- the gas-phase dissociative ionization e⁻ + Rh(NMe2)3 → Rh(NMe2)2 + NMe2⁺ (rearranged) + 2 e⁻: ωB97M-V//ωB97X-D3(BJ) (remark: not checked against measurements) thermochemical reaction threshold ΔE(0 K) 8.02 eV
- gas-phase dissociative ionization e⁻ + ZrPh(OMe)3 → Zr(OMe)3⁺ + Ph + 2 e⁻: ωB97M-V//ωB97X-D3(BJ) (remark: not checked against measurements) thermochemical reaction threshold ΔE(0 K) 9.41 eV
- gas-phase dissociative ionization e⁻ + BBr3(NHMe2) → BBr2(NHMe2) + Br⁺ + 2 e⁻: B2GP-PLYP-D3(BJ)//ωB97X-D3(BJ) (remark: not checked against measurements) thermochemical reaction threshold ΔE(0 K) 15.77 eV
- the gas-phase dissociative electron attachment e⁻ + MnCp(CO)2(PF3) → Mn(CO)2(PF3) + Cp⁻: B2GP-PLYP-D3(BJ)//ωB97X-D3(BJ) (remark: not checked against measurements; the double hybrid and the other functionals disagree; spin-contaminated) thermochemical reaction threshold ΔE(0 K) 4.56 eV
- gas-phase ion-pair formation e⁻ + Nb(tBu)Cl4 → Nb(tBu)Cl3⁺ + Cl⁻ + e⁻: r2SCAN-D4//ωB97X-D3(BJ) (remark: not checked against measurements) thermochemical reaction threshold ΔE(0 K) 6.41 eV
- gas-phase dissociative ionization e⁻ + V(SiMe3)Cl3 → V(SiMe3)Cl2 + Cl⁺ + 2 e⁻: ωB97M-V//ωB97X-D3(BJ) (remark: not checked against measurements) thermochemical reaction threshold ΔE(0 K) 16.53 eV
- gas-phase dissociative ionization e⁻ + SiCpF3 → SiF3⁺ + Cp + 2 e⁻: CCSD(T)//ωB97X-D3(BJ) (remark: not checked against measurements) thermochemical reaction threshold ΔE(0 K) 12.63 eV
- gas-phase dissociative ionization e⁻ + SnH3(NHtBu) → SnH3 + NHtBu⁺ (rearranged) + 2 e⁻: CCSD(T)//ωB97X-D3(BJ) (remark: not checked against measurements) thermochemical reaction threshold ΔE(0 K) 8.00 eV
- e + Ni(CO)(PF$_3$) → CO + Ni(PF$_3$)+ + 2e (dissociative ionization, gas phase): CCSD(T)//ωB97X-D3(BJ) (remark: not checked against measurements; a large triples correction) thermochemical reaction threshold ΔE(0 K) 9.47 eV
- gas-phase electron-impact dissociative ionization CoF(CO)$_3$ + e⁻ → F⁺ + Co(CO)$_3$ + 2e⁻: CCSD(T)//ωB97X-D3(BJ) (remark: not checked against measurements; some of this molecule's thresholds have a large triples correction; a ground state's spin is unsure; spin-contaminated) thermochemical reaction threshold ΔE(0 K) 21.60 eV
- gas-phase dissociative ionization e⁻ + BF3(PMe3) → BF3 + PMe3⁺ + 2 e⁻: CCSD(T)//ωB97X-D3(BJ) (remark: not checked against measurements) thermochemical reaction threshold ΔE(0 K) 8.47 eV
- gas-phase dissociative ionization e⁻ + AlMe(NMe2)2 → AlMe(NMe2) + NMe2⁺ (rearranged) + 2 e⁻: ωB97M-V//ωB97X-D3(BJ) (remark: not checked against measurements) thermochemical reaction threshold ΔE(0 K) 9.77 eV
- the gas-phase ion-pair formation e⁻ + Co(NMe2)2 → Co(NMe2)⁻ + NMe2⁺ (rearranged) + e⁻: PBE0-D3(BJ)//ωB97X-D3(BJ) (remark: not checked against measurements) thermochemical reaction threshold ΔE(0 K) 7.90 eV
- gas-phase ion-pair formation e⁻ + Cr(CO)4(PMe3) → Cr(CO)3(PMe3)⁻ + CO⁺ + e⁻: r2SCAN-D4//ωB97X-D3(BJ) (remark: not checked against measurements; a ground state's spin is unsure) thermochemical reaction threshold ΔE(0 K) 14.60 eV
- the gas-phase dissociative ionization e⁻ + BMe2(NEt2) → BMe2⁺ + NEt2 + 2 e⁻: CCSD(T)//ωB97X-D3(BJ) (remark: not checked against measurements) thermochemical reaction threshold ΔE(0 K) 11.40 eV
- gas-phase dissociative ionization e⁻ + V(NtBu)Cl3 → V(NtBu)Cl2 + Cl⁺ + 2 e⁻: r2SCAN-D4//ωB97X-D3(BJ) (remark: not checked against measurements; the double hybrid and the other functionals disagree) thermochemical reaction threshold ΔE(0 K) 16.85 eV
- the gas-phase dissociative ionization e⁻ + MgCl(NEt2) → Mg(NEt2)⁺ (rearranged) + Cl + 2 e⁻: CCSD(T)//ωB97X-D3(BJ) (remark: not checked against measurements) thermochemical reaction threshold ΔE(0 K) 11.47 eV
- gas-phase dissociative electron attachment e⁻ + NbO(OH)(OiPr)2 → Nb(OH)(OiPr)2⁻ + O: PBE0-D3(BJ)//ωB97X-D3(BJ) (remark: not checked against measurements) thermochemical reaction threshold ΔE(0 K) 7.47 eV
- the gas-phase dissociative ionization e⁻ + Cr(CO)5(OH2) → Cr(CO)4(OH2)⁺ + CO + 2 e⁻: B2GP-PLYP-D3(BJ)//ωB97X-D3(BJ) (remark: not checked against measurements; the double hybrid and the other functionals disagree; a ground state's spin is unsure; spin-contaminated) thermochemical reaction threshold ΔE(0 K) 9.91 eV
- gas-phase dissociative ionization e⁻ + Mo(CO)5(thf) → Mo(CO)4(thf) + CO⁺ + 2 e⁻, thf: tetrahydrofuran: ωB97M-V//ωB97X-D3(BJ) (remark: not checked against measurements) thermochemical reaction threshold ΔE(0 K) 15.58 eV
- e + BBr$_3$(THF) → BBr$_2$(THF)⁻ + Br (gas-phase dissociative attachment, anion as a weakly bound complex of fragments), thf: tetrahydrofuran: CCSD(T)//ωB97X-D3(BJ) (remark: not checked against measurements) thermochemical reaction threshold ΔE(0 K) 3.02 eV
- gas-phase dissociative electron attachment e⁻ + ScH(NEtMe)2 → Sc(NEtMe)2⁻ + H: r2SCAN-D4//ωB97X-D3(BJ) (remark: not checked against measurements) thermochemical reaction threshold ΔE(0 K) 2.55 eV
- gas-phase dissociative electron attachment e⁻ + MoCp(OMe) → Mo(OMe)⁻ + Cp: CCSD(T)//ωB97X-D3(BJ) (remark: not checked against measurements) thermochemical reaction threshold ΔE(0 K) 3.59 eV
- gas-phase dissociative electron attachment e⁻ + WCl5(OtBu) → WCl5 + OtBu⁻: B2GP-PLYP-D3(BJ)//ωB97X-D3(BJ) (remark: not checked against measurements) thermochemical reaction threshold ΔE(0 K) 1.56 eV
- gas-phase dissociative electron attachment e⁻ + Y(NH2)(OiPr)2 → Y(NH2)(OiPr)⁻ + OiPr: ωB97M-V//ωB97X-D3(BJ) (remark: not checked against measurements) thermochemical reaction threshold ΔE(0 K) 4.16 eV
- gas-phase dissociative ionization e⁻ + Mo(vtms)(CO)4 → Mo(vtms)(CO)3 + CO⁺ + 2 e⁻, vtms: vinyltrimethylsilane: r2SCAN-D4//ωB97X-D3(BJ) (remark: not checked against measurements; a structure keeps a stray imaginary mode) thermochemical reaction threshold ΔE(0 K) 15.22 eV
- gas-phase dissociative ionization e⁻ + RhCp(N2) → RhCp⁺ + N2 + 2 e⁻: CCSD(T)//ωB97X-D3(BJ) (remark: not checked against measurements; some of this molecule's thresholds have a large triples correction; a ground state's spin is unsure) thermochemical reaction threshold ΔE(0 K) 7.31 eV
- gas-phase ion-pair formation e⁻ + SeMe(OSiMe3) → Se(OSiMe3)⁻ + CH3⁺ + e⁻: ωB97M-V//ωB97X-D3(BJ) (remark: not checked against measurements) thermochemical reaction threshold ΔE(0 K) 10.28 eV
- gas-phase ion-pair formation e⁻ + TeH(hmds) → Te(hmds)⁺ + H⁻ + e⁻, hmds: bis(trimethylsilyl)amido: ωB97M-V//ωB97X-D3(BJ) (remark: not checked against measurements) thermochemical reaction threshold ΔE(0 K) 9.05 eV
- gas-phase ion-pair formation e⁻ + Co(CO)2(NO)(NCMe) → Co(CO)2(NCMe)⁺ (rearranged) + NO⁻ + e⁻, NCMe: acetonitrile: PBE0-D3(BJ)//ωB97X-D3(BJ) (remark: not checked against measurements) thermochemical reaction threshold ΔE(0 K) 7.40 eV
- gas-phase dissociative ionization e⁻ + As(NH2)(NHtBu)2 → As(NHtBu)2 + NH2⁺ + 2 e⁻: ωB97M-V//ωB97X-D3(BJ) (remark: not checked against measurements) thermochemical reaction threshold ΔE(0 K) 14.07 eV
- gas-phase ion-pair formation e⁻ + Y(OH)(OEt)2 → Y(OEt)2⁺ + OH⁻ + e⁻: ωB97M-V//ωB97X-D3(BJ) (remark: not checked against measurements) thermochemical reaction threshold ΔE(0 K) 8.95 eV